r²SCAN+rVV10 gives calcium and tantalum co-doped GaN, rocksalt phase, at 8.33% and 4.17% of the cation sites, respectively (stress-free, Ga₄₂Ca₄Ta₂N₄₈ SQS supercell, one configuration) a CN_eff(N) of 5.6 and an average bond length of N of 2.120 angstrom.
r²SCAN+rVV10 gives wurtzite Al₀.₆₇Sc₀.₃₃N alloyed with Lu at 16.7% of the cation sites (stress-free, Al₂₄Sc₁₆Lu₈N₄₈ SQS supercell, one configuration) a CN_eff(N) of 3.7 and an average bond length of N of 1.990 angstrom.
r²SCAN+rVV10 gives rs-Al₀.₆₇Sc₀.₃₃N with 16.7 cation% Y (stress-free, Al₂₄Sc₁₆Y₈N₄₈ SQS supercell, one configuration) a CN_eff(N) of 5.4 and an average bond length of N of 2.152 angstrom.
r²SCAN+rVV10 gives ZB Al₀.₈₃Sc₀.₁₇N containing 16.7% lanthanum (cation basis) (stress-free, Al₃₂Sc₈La₈N₄₈ SQS supercell, one configuration) a CN_eff(N) of 3.4 and an average bond length of N of 1.959 angstrom.
r²SCAN+rVV10 gives Ga-substituted Al₀.₆₇Sc₀.₃₃N in the layered hexagonal phase, kept flat, with Ga at 16.7% cation-site occupancy (on a wurtzite-phase (0001) template at +2% epitaxial strain, single quasirandom Al₂₄Sc₁₆Ga₈N₄₈ supercell) a CN_eff(N) of 3.9 and an average bond length of N of 1.962 angstrom.
r²SCAN+rVV10 gives rock salt Al0.83Sc0.17N with Lu on 8.33% of the cation sites (stress-free, one quasi-random Al36Sc8Lu4N48 cell) a CN_eff(N) of 5.8 and an average bond length of N of 2.085 angstrom.
r²SCAN+rVV10 gives zinc blende Ga0.75Sc0.25N with B on 2.08% of the cation sites (stress-free, one quasi-random Ga35Sc12BN48 cell) a CN_eff(N) of 3.8 and an average bond length of N of 1.961 angstrom.
r²SCAN+rVV10 predicts that wurtzite GaN with Be on 16.7% of the cation sites and Sn on 16.7% of the cation sites (stress-free, one quasi-random Ga32Be8Sn8N48 cell) has a CN_eff(N) of 3.9 and an average bond length of N of 1.934 angstrom.
r²SCAN+rVV10 predicts that Ca-Zr co-doped h-BN-like AlN (4.17% Ca, 4.17% Zr of cation sites), constrained to be planar (stress-free, Al₄₄Ca₂Zr₂N₄₈ SQS supercell, one configuration) has a CN_eff(N) of 4.5 and an average bond length of N of 1.962 angstrom.
r²SCAN+rVV10 gives calcium and vanadium co-doped AlN, rocksalt phase, at 16.7% and 8.33% of the cation sites, respectively (stress-free, Al₃₆Ca₈V₄N₄₈ SQS supercell, one configuration) a CN_eff(N) of 4.9 and an average bond length of N of 2.033 angstrom.
r²SCAN+rVV10 predicts that AlN (wurtzite), Mg content 4.17% and Ge content 4.17% of cation sites (stress-free, Al₄₄Mg₂Ge₂N₄₈ SQS supercell, one configuration) has a CN_eff(N) of 4.0 and an average bond length of N of 1.892 angstrom.
r²SCAN+rVV10 gives calcium and hafnium co-doped GaN, rocksalt phase, at 8.33% and 8.33% of the cation sites, respectively (stress-free, Ga₄₀Ca₄Hf₄N₄₈ SQS supercell, one configuration) a CN_eff(N) of 5.6 and an average bond length of N of 2.130 angstrom.
r²SCAN+rVV10 gives Ca/Zr co-doped zinc-blende GaN (16.7% Ca and 16.7% Zr, as fractions of cation sites) (stress-free, Ga₃₂Ca₈Zr₈N₄₈ SQS supercell, one configuration) a CN_eff(N) of 3.6 and an average bond length of N of 2.000 angstrom.
r²SCAN+rVV10 predicts that B-substituted Ga₀.₇₅Sc₀.₂₅N in the layered hexagonal phase, kept flat, with B at 16.7% cation-site occupancy (stress-free, Ga₂₈Sc₁₂B₈N₄₈ SQS supercell, one configuration) has a CN_eff(N) of 2.5 and an average bond length of N of 1.751 angstrom.
r²SCAN+rVV10 predicts that Mg-Ta co-doped h-BN-like AlN (33.3% Mg, 16.7% Ta of cation sites), constrained to be planar (stress-free, Al₂₄Mg₁₆Ta₈N₄₈ SQS supercell, one configuration) has a CN_eff(N) of 4.6 and an average bond length of N of 2.014 angstrom.
r²SCAN+rVV10 predicts that layered hexagonal (held flat) Al0.67Sc0.33N with Y on 2.08% of the cation sites (stress-free, one quasi-random Al31Sc16YN48 cell) has a CN_eff(N) of 4.6 and an average bond length of N of 2.021 angstrom.
r²SCAN+rVV10 gives AlN (wurtzite), Be content 12.5% and Sn content 12.5% of cation sites (stress-free, Al₃₆Be₆Sn₆N₄₈ SQS supercell, one configuration) a CN_eff(N) of 3.9 and an average bond length of N of 1.897 angstrom.
r²SCAN+rVV10 gives wurtzite AlN with Ga on 12.5% of the cation sites and Lu on 12.5% of the cation sites (stress-free, one quasi-random Al36Ga6Lu6N48 cell) a CN_eff(N) of 3.8 and an average bond length of N of 1.921 angstrom.
r²SCAN+rVV10 predicts that AlN (wurtzite), Zn content 12.5% and Ti content 12.5% of cation sites (stress-free, Al₃₆Zn₆Ti₆N₄₈ SQS supercell, one configuration) has a CN_eff(N) of 3.9 and an average bond length of N of 1.905 angstrom.
r²SCAN+rVV10 predicts that GaN (wurtzite), Ca content 16.7% and Ta content 8.33% of cation sites (stress-free, Ga₃₆Ca₈Ta₄N₄₈ SQS supercell, one configuration) has a CN_eff(N) of 3.6 and an average bond length of N of 1.972 angstrom.
r²SCAN+rVV10 gives rs-Al₀.₈₃Sc₀.₁₇N with 16.7 cation% Y (stress-free, Al₃₂Sc₈Y₈N₄₈ SQS supercell, one configuration) a CN_eff(N) of 5.4 and an average bond length of N of 2.110 angstrom.